## rhombohedral H6O2ICl in R3m, under biaxial strain of -3% in the (0001) plane
LDA results
remark: doubtful: it relaxed to a cell whose proportions differ from the given one's by over 8%
energy relative to the unstrained cell: 2.517 meV/atom
mean in-plane stress, positive in tension: -1.038 GPa

## Ca4TeSeF4 in Cmmm, +1% biaxial strain in the (001) plane
r2SCAN results
energy relative to the unstrained cell: 1.220 meV/atom
mean in-plane stress, positive in tension: 1.038 GPa

## wurtz-kesterite Cu2ZnSiS4, under biaxial strain of +1.5% in the (001) plane
r2SCAN results
energy relative to the unstrained cell: 3.995 meV/atom
mean in-plane stress, positive in tension: 2.358 GPa

## tetragonal K2GeCl6 in I4/m, shear strain of +4.5% between the [100] and [001] directions
r2SCAN results
energy relative to the unstrained cell: 1.213 meV/atom
shear stress: 0.344 GPa